Calculated properties

Crystal & Space group & Case & Method & Result \\
\hline
Fe2CoNi & Imm2 & (100) surface, 6.2 Å film & PBE & calculated energy gap 0.00 eV \\
Li2AgSn2 & I41/amd & (001) surface, 14.9 Å film & WC & average DOS within approximately ±0.2 eV of the Fermi level 0.436 states/eV per atom \\